DFT results

CsLuO2 (space group P63/mmc) by PET-OMAD-S (machine-learned potential) → bulk modulus B 109 GPa
AgCo2Ga2 (space group P-3m1, No. 164) by r²SCAN → atomic volume 14.9 A^3/atom
nitrous oxide (space group Pnma, No. 62), at 4 GPa by GW (G₀W₀@PBEsol) → calculated band gap 9.79 eV
Mg2CoPtCu4 (space group I4/mmm) by LDA (remark: not the ground state; doubtful: it includes the strain energy of another functional's geometry) → enthalpy of formation -0.09 eV per atom
AsSb3Sn4Sr2 (space group Cm, No. 8) by PET-OMAD-S (machine-learned potential) (remark: without LO-TO splitting) → highest phonon wavenumber at q = 0 (without LO–TO splitting) 159 cm-1
BaPdY3 (space group Pm-3m, No. 221) by LAK (remark: doubtful: it includes the strain energy of another functional's geometry) → enthalpy of formation -0.17 eV per atom
MgV2Rh3 (space group P4/mmm) by PBEsol → mean density of states in a window of roughly ±0.2 eV centred on EF 1.120 states/eV per atom, VRH shear modulus G 77.88 GPa, isotropic Young's modulus in the Voigt–Reuss–Hill (VRH) scheme 204.3 GPa, elastic constant C11 290.4 GPa, elastic constant C12 112.3 GPa, elastic constant C13 145.9 GPa
LiRhSbSc (space group F-43m, No. 216) by PBEsol → bulk modulus B 119 GPa
vanadium pentoxide (space group P-1, No. 2), at 6 GPa by r²SCAN → volumetric strain -10.95 %
S6Sn2Ti (space group C2/m, No. 12) by rVV10 (remark: doubtful: the gap is so narrow that the bands may be crossed or inverted) → calculated minimum vertical band gap 0.323 eV
Hg2Pd3 (space group C2/m, No. 12) by r²SCAN → lowest Γ-point phonon frequency excluding acoustic modes (imaginary reported as negative) 81.29 cm-1
Pb3SeSnTe3 (space group P4/mmm, No. 123), +3% (001) biaxial strain, out-of-plane dimension fixed by LDA → calculated band gap 0.00 eV
AuIrLa (space group P-6m2, No. 187) by rSCAN → mean density of states in a window of roughly ±0.2 eV centred on EF 0.974 states/eV per atom, average Fermi velocity 2.683 10⁵ m/s
Co3IrSb4TeSe3 (space group R3) by PBEsol → electron band mass 0.45 mₑ
F6KLaPb (space group P3, No. 143) by r2SCAN+rVV10 (remark: doubtful) → electron band mass 1.63 mₑ
niobium (space group Fddd, No. 70), +1.5% (010) biaxial strain by PBEsol → mean density of states in a window of roughly ±0.2 eV centred on EF 1.104 states/eV per atom, average Fermi velocity 5.509 10⁵ m/s, average in-plane stress (σxx + σyy)/2 (tensile > 0) 2.784 GPa
ClCsO6Pd (space group P312, No. 149) by MN12-L (remark: doubtful) → directionally averaged hole effective mass (harmonic mean) 3.273 mₑ
Ge2O3S (space group P2_1, No. 4) by PBEsol → enthalpy of formation -1.28 eV per atom
F6He2MgTi (space group Fm-3m, No. 225) by LDA (remark: doubtful) → directionally averaged hole effective mass (harmonic mean) 2.892 mₑ
Li2PbSSe2 (space group Cmc2_1, No. 36) by PBEsol+D3 → enthalpy of formation -0.68 eV per atom
Ga2S2Te (space group I4_1md, No. 109) by PET-MAD-S 1.6 (machine-learned potential) → mean phonon thermal conductivity κph at a temperature of 300 K 5.031 W/(m K), lattice thermal conductivity κ⊥ (normal to c) at 300 K 4.816 W/(m K), lattice thermal conductivity in the c direction at 300 K 5.460 W/(m K), lattice thermal conductivity (κxx + κyy + κzz)/3 at 300 K with one isotope per element 5.128 W/(m K)
Mg4S2SeTe (space group P4mm, No. 99) by AM05 → directionally averaged hole effective mass (harmonic mean) 0.487 mₑ
Al4Co5Ge (space group P4/mmm, No. 123) by PBEsol → mean density of states in a window of roughly ±0.2 eV centred on EF 0.521 states/eV per atom, spin polarization near the Fermi level 26.70 %, VRH shear modulus G 97.25 GPa, isotropic Young's modulus in the Voigt–Reuss–Hill (VRH) scheme 249.7 GPa, elastic constant C11 289.4 GPa, elastic constant C12 142.3 GPa
Se2SnTe2Zn3 (space group Amm2, No. 38) by LDA → bulk modulus B 50 GPa